DFT results

We ran ωB97M-V//r2SCAN+rVV10 on the reaction YCl3(TMEDA)* + 3 H* (on O) → Y vacancy holding 3 H + YCl3(TMEDA)(g) (TMEDA = tetramethylethylenediamine) at a top Y atom (originally bonded to 5 O) on clean (111) surface of bixbyite Y2O3 (surface unit cell of 1.94 nm²) (remark: not checked against measurements; a state may be metastable) and found that its energy cost of releasing the etch product from the surface into the gas phase is 6.57 eV. We ran hybrid DFT (HSE06) on Mn_B in c-boron nitride (spin-polarized, total moment 3 μB at charge state +1 and 4 μB at charge state 0, not the lowest-energy structure but a metastable one at charge state +1) (remark: such barriers missed their lab check, and real ones can be far lower) and found that its Marcus-theory energy barrier to hole capture, initial charge 0 is 0.44 eV. We ran DFT (r2SCAN) on an In atom (neighbours O at 2.05, 2.14 and 2.16 Å; H at 1.91 Å; nearest metal Zn at 2.81 Å; 1.48 Å from the defect) at an O vacancy holding one H (charge 0; as H on metal; the missing O was bonded to 1 In, 1 Ga and 1 Zn; nearest metals In at 1.5 Å, Ga at 1.8 Å, Zn at 2.2 Å, Zn at 3.4 Å and Zn at 3.5 Å) in low-density a-InGaZnO4 (ρ = 5.24 g/cm³) (remark: a learned potential made the glass; this form is never the stable one in HSE06) and found that its s-orbital spin population in the atom's PAW sphere is 0.023 electrons, its p contribution to the atom's net spin in its projector augmented-wave (PAW) sphere is 0.034 electrons and its d spin density integrated over the atom's PAW sphere is 0.016 electrons. We ran hybrid DFT (HSE06) on an Zn atom on the Ga site of a Ga dangling bond backed by three N, near the interface of Si3N4 on the polar faces of GaN (0.6 Å into the GaN from its (0001) gallium-face interface with Si3N4 (interface 1)) (remark: one site in one model) and found that its net spin polarization N↑ − N↓ in charge state 0 is 0.00 μB, its shortest bond distance from the Zn atom, to a neighbouring N, charge state 0 is 1.955 angstrom and its Q(Zn) from IAO analysis, charge state 0 is 1.44 e. We ran PBE0-D3(BJ)//ωB97X-D3(BJ) on the gas-phase metathesis Si(CH3)3(N(CH3)2) + SiCl(CH3)3 → SiCl(CH3)2(N(CH3)2) + Si(CH3)4 (remark: not checked against measurements) and found that its singlet TS enthalpy at 298 K with respect to the isolated reactants (step 1 of 2) is 206.6 kJ/mol. When an isolated neutral Re–Ir atom pair (pair energy minus the sum of the isolated-atom energies, lowest state found) is calculated with scalar-relativistic LDA (remark: not checked against measurements), the interaction energy at a separation of 1 Å is 288.7 eV. When W(CH3)6* dissociation to W(CH2)(CH3)5* + H* on the (112) face of Si-terminated tetragonal WSi2 carrying 3.2 N(CH3)2 per nm² (1.24 nm² surface supercell) is calculated with RPBE//rev-vdW-DF2 (remark: the clean surface's value is doubtful), the transition-state destabilization relative to the clean surface, both energies referenced to the gas (positive = less stable) is 0.60 eV. We ran PBEsol ΔSCF on r2SCAN+rVV10 geometries on a Ru atom (in HO4Ru; bonded to 4 O) of reacted RuO4 (turned into HO4Ru (with H from the slab, on Ge)) on OH/H-terminated Ge(100)-(2×1) (one of each per dimer, all OH on the same side of the dimer row) (θ = 0.78 nm⁻²) (remark: not checked against measurements; other products may be lower; less sure, as electrons probably drifted into a level that the hole pulls down; less sure for a transition metal in a compound) and found that its Ru 3d5/2 core-level shift with respect to Ru bound to 4 O atoms in gaseous RuO4 is -8.03 eV. We ran DFT (r2SCAN) on an In atom (bonded to 5 O; to 6 O without the defect; 3.97 Å from the defect) at an O vacancy holding one H (charge -1; as H on metal; the missing O was bonded to 2 In and 2 Ga; nearest metals In at 1.6 Å, In at 2.0 Å, Ga at 2.2 Å, Ga at 3.0 Å and Ga at 3.3 Å) in a-InGaO (In:Ga = 2:1) (remark: not checked against measurements; a learned potential made the glass; it may ionize in a larger cell; metals trap two of the electrons, and in HSE06 such forms are almost never as stable as charge +1; includes a lasting rearrangement of the glass; without the cell's charged background, about 0.2 eV higher per unit of positive charge; with the core hole its sign may differ) and found that its In 1s binding energy shift in the initial-state approximation, relative to the In mean in the pristine film is 0.01 eV and its In 1s BE shift (initial state only, same atom, defective minus pristine) is 0.01 eV. When an S atom (in a molecule with no bond to the surface; bonded to 3 O and C) of intact adsorbed MeSO3H on (101) face of alpha-cristobalite SiO2 with 2.4 O-bound trimethylsilyl groups and 2.4 OH groups per square nanometre (θ = 0.61 nm⁻²) is calculated with r2SCAN ΔSCF on r2SCAN+rVV10 geometries (remark: not checked against measurements; one of several forms of this termination), the E_B(S 2p3/2) − E_B(S 2p3/2, S bonded to 3 O and C in gas-phase MeSO3H) is -1.15 eV, the initial-state part of the S 2p3/2 shift (relative to S bonded to 3 O and C in gaseous MeSO3H) is -0.15 eV and the final-state (screening) part of the S 2p3/2 shift (relative to S bonded to 3 O and C in gaseous MeSO3H) is -1.00 eV. We ran r2SCAN+rVV10//rev-vdW-DF2 on the reaction Ir(cyclo[C(CHCH3)CHCHCHCH])(cod)* → Ir(cod)* + cyclo[C(CHCH3)CHCHCHCH]* on Ir(211) (cod: 1,5-cyclooctadiene) (remark: the same calculation in rev-vdW-DF2 missed its lab check; an adsorbate's ring lies on the surface, and has nearly left its metal) and found that its E_a from the adsorbed reactant is 0.53 eV. We ran HSE06 ΔSCF on r2SCAN+rVV10 geometries on a Si atom (in SiH2; bonded to 2 H, and to 2 O of the surface) of reacted SiH2Cl2 (split into SiH2 (on O) and 2 × Cl (on La)) on hydroxylated hexagonal La2O3(0001) surface at a coverage of 10.0 OH nm⁻² (θ = 0.83 nm⁻²) (remark: its lab check passed, but had no case like this; one of several forms of this termination; the surface is metastable, as it has a lower form; other products may be lower; a little less sure, as it converged slowly) and found that its E_B(Si 2p3/2) (adsorbate-free surface E_vac = 0, calibrated to one experimental line) is 106.33 eV. When the ligand transfer F* + Al(C2H5)3 → C2H5* + AlF(C2H5)2, which hands C2H5 to a top Hf atom (originally bonded to 5 F and 1 O) on amorphous HfO2 surface with an F coverage of 6.7 nm⁻² (surface unit cell of 1.19 nm²) is calculated with RPBE//r2SCAN+rVV10 (remark: r2SCAN+rVV10 missed its lab check on barriers; a higher saddle may lie on the way; a lower path may exist; a more strongly bound state lies off this path; one patch of a glass that a learned potential made; the barrier may be largely the molecule's release from another site; the surface is metastable, as it has a lower form), the overall energy barrier, desorption included (largest energy rise from any state to any later state) is 1.05 eV. When a single antimony atom on the (10-10) face of ruthenium is calculated with DFT-PBEsol, the nearest-neighbour distance to Ru at the saddle point for the most facile hop is 2.51 angstrom, the adatom height at the transition state of the easiest hop, relative to the clean surface's outermost atom is 1.67 angstrom, the Bader charge at the transition state of the lowest-barrier hop is 0.16 e and the unsigned Hirshfeld spin moment of the adatom in the transition state for the easiest hop is 0.00 μB. We ran LDA on rescaled PBEsol geometries on the (335) surface of TiN (Fm-3m) (unreconstructed, vicinal to Ti-ended (111), lowest-energy edge termination in PBEsol at midway chemical potentials, whose least coordinated atom is N with 3 neighbours, with 1.3 more N atoms per period than the crystal and its terraces would have) (remark: not checked against measurements) and found that its work function is 4.47 eV. Experimentally, TiN (Fm-3m) has a work function of 4.7 eV. We ran LAK on r2SCAN geometries on bulk GaSb (F-43m) in which 3.12% of the gallium sites are occupied by mercury (impurity density 5.5×10²⁰ cm⁻³) (periodic impurity array (q = 0), undoped r2SCAN+rVV10 latt. params., w/o SOC) (remark: the same calculation in HSE06 missed its lab check) and found that its calculated doping-induced band gap change between the host-like band edges is -0.084 eV. We ran ωB97M-V/SMD//B3LYP-D4 on H2O2/F⁻ oxidation of the Si-Si bond in the silicon cluster model Si(SiH3)3-SiH3, in water (1 mol dm⁻³ preassociated etchant, 3 further water molecules treated explicitly, oxidation in more than one elementary step) (remark: this method missed its lab check) and found that its Gibbs free energy of association of the separated reactants into the reactant complex at 25 °C is 22.7 kJ/mol, its free-energy change at 25 °C from the separated reactants to the intermediate with the bond broken and the site left vacant is 32.5 kJ/mol, its Gibbs energy of the second transition state relative to the separated reactants (2 Si-O bonds form, O-O breaks and H transfer, 25 °C) is 86.8 kJ/mol and its Gibbs energy ΔG of the post-reactive complex relative to the reactants at infinite separation (25 °C) is -455.1 kJ/mol. When a Ga atom (bonded to 4 O at 1.82 to 1.91 Å) (the higher in coupling of 2 such) in a-GaZnO (Ga:Zn = 5:1) (quenched structure 3, no defects) is calculated with HSE06 on r2SCAN geometries (remark: such values missed their lab check; a learned potential made the glass), the C_Q(⁷¹Ga) is 19.4 MHz. When an O atom (neighbours Zn at 1.91 Å (which has 4 O), In at 2.04 Å (4 O), In at 2.11 Å (5 O); 2.33 Å from the defect) at an O vacancy (charge 0; the missing O was bonded to 2 In and 2 Zn; nearest metals Zn at 1.5 Å, In at 1.9 Å, In at 2.3 Å, Zn at 2.3 Å and Zn at 3.5 Å) in amorphous 3:1:1 indium-gallium-zinc oxide is calculated with LAK on r2SCAN geometries (remark: such values missed their lab check; a learned potential made the glass; it may ionize in a larger cell), the ¹⁷O quadrupolar coupling constant C_Q is 4.99 MHz and the quadrupole asymmetry parameter η is 0.57. When ZnO (P63mc) with B on 1.39% of the Zn sites (5.9×10²⁰ cm⁻³) (periodic array of neutral dopants, at the undoped r2SCAN lattice, no spin-orbit coupling) is calculated with LAK on r2SCAN geometries (remark: not checked against measurements), the M_rms·V_cell for dopant scattering of electrons (q = 0.40 Å⁻¹, states 0.54 eV from E_c) is 71 eV Å³. When an In atom (bonded to 6 O; 3.01 Å from the defect) at interstitial H (charge -1; as a hydroxyl; nearest metals Ga at 2.4 Å, In at 2.6 Å, Ga at 2.7 Å, Ga at 2.9 Å and Ga at 2.9 Å) in a-InGaO (In:Ga = 1:5) is calculated with DFT (r2SCAN) (remark: such values missed their lab check, which had only other elements; a learned potential made the glass; metals trap two of the electrons, and in HSE06 such forms are almost never as stable as charge +1; the sign means little, as η is near 1), the ¹¹⁵In NMR quadrupolar coupling parameter C_Q is 157 MHz and the quadrupole asymmetry parameter η is 0.94. We ran HSE06 on r2SCAN+rVV10 geometries on 2H-WSe2 (P63/mmc) with 6.25% of the Se atoms replaced by F (2.0×10²¹ cm⁻³) (bulk, supercell with neutral dopants, fixed undoped r2SCAN+rVV10 lattice, Wyckoff site symmetry m, spin-orbit coupling omitted) (remark: not checked against measurements; another form is close in energy, and other methods may prefer it) and found that its calculated mean energy of the majority-spin in-gap impurity band above the valence band maximum is 0.11 eV, its calculated in-gap impurity band minimum above the VBM (majority spin) is -0.01 eV, its calculated in-gap impurity band (IB) upper edge for majority spin (VBM = 0) is 0.28 eV, its fractional occupation of the majority-spin impurity band in the band gap is 100 %, its F contribution to the majority-spin impurity band in the band gap is 5 % and its weight on the first coordination shell of F of the majority-spin impurity band (IB) within the bandgap is 73 %. We ran RPBE + harmonic transition-state theory on rescaled r2SCAN geometries and vibrations on Cl hopping between interstitial positions in vanadium aluminum carbide (#194) ([001] direction, where diffusivity is lowest) (remark: not checked against measurements; one saddle of the network is mostly a move of host atoms, with an assumed prefactor; most of the impurity would be trapped at vacancies, so a measured diffusivity would be lower) and found that its log10 diffusivity (m²/s, T = 100 °C) is -66.5, its log10 diffusivity (m²/s, T = 400 °C) is -39.3, its log10 diffusivity (m²/s, T = 800 °C) is -26.7, its diffusion activation energy Q (from the slope of the Arrhenius plot at 400 °C) is 4.52 eV and its log10 of the diffusion pre-exponential factor D_0 (m²/s) at 400 °C is -5.4. We ran DFT (r2SCAN) on the Si dangling bond with one back bond each to Ge, O and Si near the SiO2/Si0.5Ge0.5(001) interface (Si0.5Ge0.5 strained to Si) (0.7 Å into the Si0.5Ge0.5 from interface 2, total charge 0, reaction: Si-H + HF → Si-F + H2) (remark: one path at one site in one model; the products have a lower arrangement; not checked against measurements) and found that its E_FS relative to isolated neutral passivated site + HF(g) is -0.45 eV. We ran HSE06 ΔSCF on r2SCAN+rVV10 geometries on a C atom (bonded to 2 H, C and S) of intact adsorbed BuSH on hydroxylated (-111) surface of monoclinic ZrO2 with 4.5 bridging OH groups per nm² (θ = 0.75 nm⁻²) (remark: its lab check passed, but had no case like this; at best metastable, as a reacted form is lower; a bond of the surface opens) and found that its E_B(C 1s) (adsorbate-free surface E_vac = 0, calibrated to one experimental line) is 290.17 eV. We ran r2SCAN+rVV10//rev-vdW-DF2 on the surface reaction BH2OC(CH3)(CHC(CH3)(O))_ads → acac_ads + BH2_ads on Mo(321) (acac: acetylacetonate) (remark: the same calculation in rev-vdW-DF2 missed its lab check; a lower, chelated state may have been missed) and found that its E_a from the adsorbed reactant is 0.47 eV. We ran RPBE-D3//r2SCAN+rVV10 on W(CO)6 adsorbed on fluorinated β-Ga2O3(010), with 2.9 terminal F and 8.7 bridging F per nm² (coverage 0.73 per nm², intact) (remark: not checked against measurements; the surface is metastable, as it has a lower form) and found that its E_ad (negative values indicate attraction to the surface) is -0.54 eV. We ran DFT (r2SCAN) on a Zn atom (bonded to 4 O and 1 H; to 5 O without the defect; 1.82 Å from the defect) at an O vacancy holding two H (charge 0; as two H on metals; the missing O was bonded to 2 Ga and 1 Zn; nearest metals Ga at 1.7 Å, Ga at 1.9 Å, Zn at 2.0 Å, Zn at 3.0 Å and Ga at 3.1 Å) in a-GaZnO (Ga:Zn = 2:1) (remark: not checked against measurements; a learned potential made the glass; with the core hole its sign may differ) and found that its Zn 1s binding energy shift in the initial-state approximation, relative to the Zn mean in the pristine film is 0.67 eV and its Zn 1s BE shift (initial state only, same atom, defective minus pristine) is 0.48 eV. When a Ga atom (bonded to 4 O; 2.56 Å from the defect) at an O vacancy (charge +2; the missing O was bonded to 2 In and 1 Ga; nearest metals Ga at 2.3 Å, In at 2.5 Å, In at 2.5 Å, Ga at 2.6 Å and In at 2.9 Å) in a-InGaO (In:Ga = 3:1) is calculated with HSE06 on r2SCAN geometries (remark: such values missed their lab check; a learned potential made the glass), the C_Q(⁷¹Ga) is 23.2 MHz. When an antiparallel bilayer of CdI2-type ZnBr2 on SnSe2 in AbC CbA stacking (stacking notation starts at the bottom, capitals mark anions, common in-plane lattice imposed on the layers) is calculated with HSE06-D3(BJ) on r2SCAN+rVV10 geometries (remark: not checked against measurements), the change in electrostatic potential from the bottom vacuum to the top vacuum is 37.9 mV. We ran rev-vdW-DF2//r2SCAN+rVV10 on the ligand transfer F* + BBr3 → Br* + BFBr2, which hands Br to a top Al atom (originally bonded to 5 F) on α-AlF3(01-12), 5c site (surface unit cell of 1.92 nm²) (remark: not checked against measurements; the ligand ends on another atom) and found that its reaction energy from the most stable bound state found to the separated products is 0.97 eV. We ran r2SCAN molecular dynamics on one impact of a neutral 25 eV Xe atom on F/Si(100) at a coverage of 13.5 atoms/nm² (starting from the clean p(2×2) buckled-dimer surface) (normal impact, aimed 0.1 Å from the top Si atom, perpendicular distances of the path 1.30 Å to F 0.8 Å above the top and 1.50 Å to F 0.6 Å above the top, slab temperature 0 K, depth zero at the host's highest atom, positive into the slab, negative above) (remark: one trajectory, not a mean) and found that its kinetic energy of the impinging particle at a simulation time of 1.3 fs is 25.03 eV, its kinetic energy of the impinging particle at a simulation time of 11.6 fs is 24.90 eV, its kinetic energy of the impinging particle at a simulation time of 22.4 fs is 23.73 eV, its kinetic energy of the impinging particle at a simulation time of 33.8 fs is 18.69 eV, its kinetic energy of the impinging particle at a simulation time of 44.3 fs is 10.09 eV and its kinetic energy of the impinging particle at a simulation time of 49.6 fs is 6.44 eV.